Computed values

Task: estimate the PET-OMat-S (machine-learned potential) result for orthorhombic InBi3Se2Te4 (Imm2) (remark: without LO-TO splitting).
Answer: highest phonon wavenumber at q = 0 (without LO–TO splitting) 129 1/cm

Q: What does MACE-MPA-0 (machine-learned potential) give for cubic lanthanum titanium oxide (LaTi7O12) (Im-3) (remark: without LO-TO splitting)?
A: The highest phonon wavenumber at q = 0 (without LO–TO splitting) is 469 1/cm.

Q: What does r2SCAN give for rhombohedral TlHF2 (R-3m) (remark: without LO-TO splitting)?
A: The highest phonon wavenumber at q = 0 (without LO–TO splitting) is 1379 1/cm.

Q: What does SevenNet-l3i5 (machine-learned potential) give for orthorhombic intermetallic Sr6ZnAl (Cmmm) (remark: without LO-TO splitting)?
A: The highest phonon wavenumber at q = 0 (without LO–TO splitting) is 167 1/cm.

Q: What does SevenNet-l3i5 (machine-learned potential) give for tetragonal lanthanum copper oxide (LaCu2O4) (I41/a) (remark: without LO-TO splitting)?
A: The highest phonon wavenumber at q = 0 (without LO–TO splitting) is 572 1/cm.

Task: estimate the PET-OMat-S (machine-learned potential) result for trigonal GaGeP (P3m1) (remark: without LO-TO splitting).
Answer: highest phonon wavenumber at q = 0 (without LO–TO splitting) 354 1/cm

Task: estimate the SevenNet-l3i5 (machine-learned potential) result for tetragonal intermetallic Y2NiZn (P4/mmm) (remark: without LO-TO splitting).
Answer: highest phonon wavenumber at q = 0 (without LO–TO splitting) 158 1/cm

Q: What does PBEsol give for cubic Laves phase ZrCo2 (+0.5% biaxial strain in the (001) plane) (remark: without LO-TO splitting)?
A: The highest phonon wavenumber at q = 0 (without LO–TO splitting) is 309 1/cm.